{"formula": "HfZrO₄ (hafnium zirconate)", "sg": "No. 7", "case": "defect pair of substitutional W on the Hf site and a vacancy on the Zr sublattice, an ordered alloy", "xc": "r²SCAN", "remark": "the host may rearrange around W_Hf–v_Zr(+1); the host may rearrange around v_Zr(-1); v_Zr can rearrange into a lower defect; a level of W_Hf–v_Zr may be missing", "complex binding energy ((W_Hf-V_Zr)• formed from W_Hf•• + V_Zr′, isolated defects minus complex) [eV]": 0.87}
{"formula": "monoclinic hafnium(IV) oxide", "sg": "No. 14", "case": "defect pair of substitutional In on the Hf site and substitutional Ti on the Hf site", "xc": "PBE0", "complex binding energy ((In_Hf-Ti_Hf)× formed from In_Hf× + Ti_Hf×, isolated defects minus complex) [eV]": 0.20, "complex binding energy ((In_Hf-Ti_Hf)′ formed from In_Hf′ + Ti_Hf×, isolated defects minus complex) [eV]": 0.17, "complex binding energy ((In_Hf-Ti_Hf)′′ formed from In_Hf′ + Ti_Hf′, isolated defects minus complex) [eV]": -0.15, "complex binding energy ((In_Hf-Ti_Hf)′′′ formed from In_Hf′ + Ti_Hf′′, isolated defects minus complex) [eV]": -0.33}
{"formula": "baddeleyite (zirconium(IV) oxide)", "case": "defect pair of substitutional N on the O site and substitutional Si on the Zr site", "xc": "r²SCAN", "remark": "N_O–Si_Zr(+4) has rearranged away from the named sites", "complex binding energy ((N_O-Si_Zr)•••• formed from N_O•••• + Si_Zr×, isolated defects minus complex) [eV]": 2.19}
{"formula": "α-quartz silicon(IV) oxide", "case": "defect pair of substitutional As on the Si site and substitutional As on the Si site", "xc": "HSE", "complex binding energy (E_F at the VBM, isolated defects minus complex) [eV]": -1.12}